First-principles data

| Compound | Space group | Functional | Reflectance (450 nm) [%] | Reflectance (550 nm) [%] | Reflectance (633 nm) [%] | Reflectance (650 nm) [%] |
|---|---|---|---|---|---|---|
| rhombohedral ZrRh$_{4}$Al$_{3}$ | No. 166 | r²SCAN | 40 | 47 | 49 | 49 |